Computed values

Task: estimate the r²SCAN result for Ba₃OS₂ [C2/c].
Answer: r2SCAN band gap without spin-orbit coupling 3.17 eV